Computed values

Crystal, Space group, Case, Method, Remark, Work function [eV]
SrPt2ZnGe, I-4m2, "(100) surface, 4.3 Å film", HISS, doubtful, 3.48
BaPt2As2, I4/mmm, "(100) surface, 6.7 Å film", r2SCAN meta-GGA, -, 3.84
MgInBi, F4̄3m, "(1 1 0) slab, 12.4-Å-thick slab", SG4, doubtful, 3.77
GaSe, -, "Cl substituting for Se in a sheet, 1 in 18", DFT (PBEsol), doubtful, 3.81
Ca₃Zn₄, Immm, "(0 1 0) slab, 8.8-Å-thick slab", HSE06 hybrid DFT, -, 3.10
L12 Fe₃Pt, Pm3̄m, "(3 1 1) slab, 6.6-Å-thick slab", r²SCAN+rVV10, -, 4.45
Ca₂Ni, Cmcm, "(0 0 1) slab, 9.9-Å-thick slab", HISS, -, 2.71
CaYPt₄Sn₂, P6̄m2, "(112̄0) slab, 11.3-Å-thick slab", r2SCAN meta-GGA, -, 3.96
Sr2HgGe, Fm-3m, "(110) surface, 8.2 Å film", HSE06 hybrid DFT, doubtful, 3.05
Pt₃Sn, P6₃/mmc, "(0001) slab, 9.2-Å-thick slab", HSE06 hybrid DFT, -, 5.27
Y₃Ag₃Si₂Ge, P6̄2m, "(101̄0) slab, 6.0-Å-thick slab", DFT (PBEsol), -, 3.10
Rh₂Ge, -, "(100)-oriented film, ≈11 Å thick, Rh → Ir substitution at the outermost Rh sites", HSEsol, -, 4.79
Hf₂NbTe₂, I4/mmm, "freestanding sheet, 2L", r²SCAN+D3(BJ), -, 3.94
CuInSn, R3̄m, "(112̄0) slab, 4.5-Å-thick slab", HSE06 hybrid DFT, -, 4.13
Hf₂VC₃, I4/mmm, "(1 1 0) slab, 9.0-Å-thick slab", r2SCAN meta-GGA, -, 3.72
CaPdAgSi₂, I4̄m2, "(1 0 0) slab, 8.4-Å-thick slab", HSEsol, -, 4.00